DFT results

Mg₇Bi₅ (#166)
functional: r²SCAN+rVV10
average volume per atom: 28 Å3/atom

Al(SO₄)F (#33)
functional: hybrid DFT (HSE06)
magnetization M: 0.0 μB per atom

RhAsS (Pmn21)
functional: DFT (r2SCAN)
magnetization M: 0.0 μB per atom

Pd₃Mo₂Cl₁₂ (#10)
functional: r²SCAN+U+rVV10
magnetization M: 0.2 μB per atom